{"formula": "PdNi5", "sg": "C2/m", "case": "(100) surface, 12.4 Å film", "xc": "PBE", "mean nearest-neighbour distance [angstrom]": 2.493, "geometric slab thickness excluding atomic radii [angstrom]": 10.44, "minimum interatomic distance [angstrom]": 2.445}